CuAlSeS (I212121), (110) surface, ending in CuAlS2 over CuAlSe2, from the bulk band edges / DFT-r2SCAN / ionization potential 5.5 eV
indium vanadium oxide InV3O9 (C2/c, monoclinic), (100) face, outermost layer half a layer of In, subsurface O, from the bulk band edges / DFT-r2SCAN / ionization potential 8.4 eV
thortveitite-type Sc2Ge2O7 (C2/m), (010) surface, ending in Sc over 2 O, from the bulk band edges / DFT-HSE06 / ionization potential 8.2 eV
Sr3Ba3As2P4 (P-62m, hexagonal), (11-20) face, outermost layer Sr, subsurface 2 Sr, from the bulk band edges / r2SCAN+rVV10 (remark: The ionisation energy lies outside the usual range, so it may be wrong) / ionization potential 1.9 eV
sodium molybdenum chloride NaMo6Cl13 (P-1, triclinic), (001) face, outermost layer Cl, subsurface Cl and Cl, from the bulk band edges / r2SCAN+U+rVV10 / ionization potential 7.0 eV
barium magnesium cobalt fluoride BaMgCoF6 (C2/c, monoclinic), (111) face, outermost layer F, subsurface F and Co, from the bulk band edges / r2SCAN+U / ionization potential 6.2 eV
AlAg2BSe4 (I-4, tetragonal), (110) face, outermost layer Se, subsurface AgAl, from the bulk band edges / DFT-HSE06 / ionization potential 6.1 eV
CuRb2Br2Cl2 (Cmce, orthorhombic), (110) face, outermost layer half a layer of Cl, subsurface half a layer of Br, half a layer of Rb, half a layer of Cu, half a layer of Rb, half a layer of Br, half a layer of Cl and Cl, from the bulk band edges / DFT-HSE06 / ionization potential 7.1 eV